Fd-3m Ag2MoO4(110) on Fm-3m CaF2(110)
functional: r2SCAN+rVV10
interface separation energy: 0.674 J m⁻²
shortest distance across the interface: 2.27 Å
potential step due to the interface dipole: 1.07 eV

trigonal Er2O2Se(0001)/hexagonal MoSe2(0001) heterojunction
functional: r2SCAN+rVV10 with HSE06 band edges
remark: 4f levels left out
valence band step from MoSe2 to Er2O2Se: 0.629 eV
conduction band step from MoSe2 to Er2O2Se: 2.20 eV

orthorhombic SrZnO2(001)/cubic BAs(111)A heterojunction, coincidence cell 2
functional: r2SCAN+rVV10 with HSE06 band edges
valence band step from BAs to SrZnO2: -2.62 eV
conduction band step from BAs to SrZnO2: -0.521 eV

cubic FeCo(110) on rock-salt NiO(100)
functional: r2SCAN+rVV10
remark: this method failed a lab check: work of separation
interface separation energy: 2.26 J m⁻²

Pt3Ir/a-HfO2
functional: r2SCAN
remark: a learned potential made the glass; this method failed a lab check: effective work function on HfO₂
WF_eff: 5.00 eV

tetragonal HfO2(101) on cubic InSb(110)
functional: r2SCAN+rVV10
interface separation energy: 0.520 J m⁻²
shortest distance across the interface: 2.27 Å
potential step due to the interface dipole: -0.255 eV

Ir3Tc/a-ZrO2
functional: r2SCAN
remark: a learned potential made the glass
workfunction of the detached gate metal: 4.91 eV
unrelaxed work of separation: 2.04 J m⁻²

cubic MgPd(100)/orthorhombic ThS2(100)
functional: r2SCAN+rVV10 with HSE06 band edges
remark: this method failed a lab check: a barrier's change between two metals on one substrate
ΦBn: -0.0157 eV
ΦBp: 1.66 eV